Formula & Space group & Case & Functional & Oxygen adsorption energy predicted by a machine-learning interatomic potential on a structure optimised by the potential rather than by DFT [eV] \\
\hline
Ti8C4N3 & C2/m & (010) surface & learned potential, on a structure that it relaxed and DFT didn't & -3.09 \\